- Pd18P23S13 (P1): r²SCAN calculated density 5.16 g/cm³, energy above the convex hull of competing phases 38 meV per atom, E_coh 3.99 eV per atom, total density of states (TDOS) at E_F 0.15 per eV per atom
- Sn2Se3S (Pmmn): r²SCAN+rVV10 calculated density 4.93 g/cm³, energy above the convex hull of competing phases 81 meV per atom, E_coh 3.37 eV per atom